Simulation summary

## Al5GaN6 [P31m], (10-10) slab, 14.1 Å thick film
r²SCAN+D4 results
CBM depth below vacuum: 2.52 eV

## wurtzite InP [P63mc], (10-10) surface, 3.6 Å film
LDA results
E_vac − E_VBM: 5.40 eV
expt.: InP (phase not stated): ionisation energy = 5.69 eV (photothreshold)